formula & symmetry & method & mean distance from the Si site to its 6 nearest neighbours [Å] \\
\hline
monoclinic ordered HfSi0.5Ge0.5O4 & P2/m & DFT-PBEsol & 1.851 \\